Computed values

TaNbP2 (space group P4/mmm) | PBE | formation energy -0.54 eV/atom
Mg4P2Se (space group P4/mmm) | LDA | formation energy -0.54 eV/atom
NaLaZr2O6 (space group P4/mmm) | TPSS (remark: doubtful: it includes the strain energy of another functional's geometry) | formation energy -3.22 eV/atom
Sr2MgReS6 (space group Fm-3m) | r2SCAN | formation energy -1.20 eV/atom